Simulation summary

At the DFT (PBEsol) level, a CrCo₃(100) slab (I4/mmm) (5.2 Å thin film) (remark: doubtful) shows a surface energy of 3.53 J/m^2. At the DFT (PBEsol) level, a LaAu₄(001) slab (I4/mmm) (4.8 Å thin film) shows a surface energy of 0.96 J/m^2. According to rVV10+SOC, a Mg₂Tl(101̄0) slab (P6̄2m) (21.1 Å thin film) has a surface energy of 0.63 J/m^2. According to MACE-MPA-0 (machine-learned potential), the (10-10) surface of Sc4Rh2CuZn (R-3m) (6.6 Å film) has a surface energy of 1.38 J/m^2. At the HSE06 hybrid DFT level, the (10-10) surface of Na3Sr3Sb2Bi (P-62m) (21.3 Å film) shows a surface energy of 0.62 J/m^2. According to HSE06 hybrid DFT, the (11-20) surface of AuSnBi (P3m1) (6.3 Å film) (remark: doubtful: it includes the strain energy of another functional's geometry) has a surface energy of 0.47 J/m^2. According to HISS, an ordered In₀.₅Ga₀.₅As(100) slab (P4̄m2) (6.2 Å thin film) (remark: doubtful: it includes the strain energy of another functional's geometry) has a surface energy of 0.71 J/m^2. At the PET-MAD-S 1.6 (machine-learned potential) level, a ScPdAuAg(100) slab (I4̄m2) (8.0 Å thin film) shows a surface energy of 1.41 J/m^2. According to r2SCAN+SOC, an Y₆AsSe₅(010) slab (C2/m) (18.1 Å thin film) (remark: doubtful: it includes the strain energy of another functional's geometry) has a surface energy of 0.91 J/m^2. According to r2SCAN meta-GGA, a LaPtGe₃(100) slab (P2/m) (4.2 Å thin film) has a surface energy of 1.02 J/m^2. At the DFT-LDA level, a (010) slab of orthorhombic gersdorffite (NiAsS) (16.8 Å thin film) (remark: doubtful: it includes the strain energy of another functional's geometry) shows a surface energy of 1.04 J/m^2. At the PET-OMAD-S (machine-learned potential) level, a BaMg₂Sn₂(100) slab (P4/nmm) (7.3 Å thin film) shows a surface energy of 0.67 J/m^2. According to r2SCAN meta-GGA, a ZrTi₄Ir(010) slab (C2/m) (6.7 Å thin film) has a surface energy of 1.98 J/m^2. According to DFT (PBEsol), a Ba₅Ga₂Bi₅(110) slab (C2/m) (4.5 Å thin film) has a surface energy of 0.56 J/m^2. According to DFT-LDA, an Ag₃Al(100) slab (C2/m) (8.0 Å thin film) (remark: doubtful: it includes the strain energy of another functional's geometry) has a surface energy of 1.34 J/m^2. According to HSEsol, the (100) surface of CdHg4Se2Te3 (I-4m2) (4.5 Å film) (remark: doubtful: it includes the strain energy of another functional's geometry) has a surface energy of 0.17 J/m^2.